Simulation summary

Q: What does HSE06 give for RbKNaAs (space group P63mc) (on the lattice of RbKNaSb)?
A: The mean distance to the nearest neighbour is 3.461 Å and the mean distance from the As site to its 3 nearest neighbours is 3.276 Å.

Q: What does r2SCAN give for Ca3AlO (space group Pm-3m) (+1% uniaxial strain along [110])?
A: The mean distance to the nearest neighbour is 2.612 Å.